Calculated properties

BaSrMgCl₆ in P3̄1c was studied in r2SCAN+rVV10, where its electron effective mass equals 0.44 mₑ.
CaGa₂ in P6₃/mmc was studied in DFT (r2SCAN), where its L* equals 87, its a* value equals -3, its b* equals 4 and its chroma C* equals 5.